## amorphous InGaZnO4, O atom (neighbours Ga at 1.84 Å (which has 4 O), In at 2.06 Å (4 O), In at 2.22 Å (6 O); 2.46 Å from the defect) at an O vacancy (charge +2; the missing O was bonded to 2 In and 1 Ga; nearest metals Ga at 2.1 Å, In at 2.5 Å, In at 2.5 Å, Ga at 2.6 Å and Ga at 3.3 Å)
LAK ΔSCF on r2SCAN geometries results
remark: not checked against measurements; a learned potential made the glass; without the cell's charged background, about 0.2 eV higher per unit of positive charge
O 1s BE shift vs. mean O BE of the defect-free film: 0.36 eV